Task: estimate the r2SCAN result for PbCdPAs (I2₁2₁2₁).
Answer: ρ_calc 6.196 g cm⁻³, mean nearest-neighbour distance 2.615 Å, unit-cell parameter a 6.074 Å, lattice constant b 6.149 Å, unit-cell edge length c 12.21 Å and average of the 4 shortest interatomic distances from the Pb site 2.675 Å

Task: estimate the OFR2 result for TiZrBa₂O₆ (Fm3̄m).
Answer: ΔEf -3.4 eV atom⁻¹

Q: What does HSE06 give for YSbV₂O₈ (P2)?
A: The average of the 4 shortest interatomic distances from the Y site is 2.270 Å.

Task: estimate the PBEsol result for Li₂NaP (R3m) (remark: doubtful; without LO-TO splitting).
Answer: highest-frequency Γ mode without LO–TO splitting 474 cm-1

Q: What does HSE06 give for NiCuNbMg (F4̄3m)?
A: The calculated band-gap energy is 0.0 eV.

Q: What does HSE06 give for CuIr₂Ta (I4/mmm)?
A: The near-Fermi-level density of states (DOS, window half-width ≈ 0.2 eV) is 0.328 states/eV per atom and the Fermi-surface average of vF is 7.769 10⁵ m/s.

Q: What does r2SCAN give for CuAgAu₂ (P4/mmm)?
A: The ρ_calc is 14.72 g cm⁻³, the mean nearest-neighbour distance is 2.727 Å, the unit-cell parameter a is 2.924 Å, the unit-cell edge length c is 7.459 Å and the average of the 12 shortest interatomic distances from the Cu site is 2.752 Å.

Task: estimate the PET-MAD-S 1.6 (machine-learned potential) result for CdAlF6 (R-3).
Answer: lowest zone-centre optic mode frequency (negative when imaginary) 104.2 cm-1

Task: estimate the vdW-DF-C09 result for ZnCdTe₂ (I4̄2d).
Answer: volume 32 A^3/atom

Task: estimate the r2SCAN result for AlGaB₂Sb₄ (Pmm2).
Answer: ρ_calc 5.377 g cm⁻³, mean nearest-neighbour distance 2.422 Å, unit-cell parameter a 3.998 Å, lattice constant b 7.996 Å, unit-cell edge length c 5.848 Å and avg. distance from Al to its 4 NNs 2.608 Å

Q: What does LDA give for BiInCdMg (Pmmm) (-2.4% uniaxial deformation along [001])?
A: The near-Fermi-level density of states (DOS, window half-width ≈ 0.2 eV) is 0.415 states/eV per atom, the Fermi-surface average of vF is 9.374 10⁵ m/s, the ΔE vs. the undeformed cell is 1.862 meV atom⁻¹ and the σ (uniaxial, tension positive) is -0.892 GPa.

Q: What does HSE06 give for NiPd₂Sc₃ (P4/mmm) (-2% uniaxial deformation along [110])?
A: The volume is 17 A^3/atom.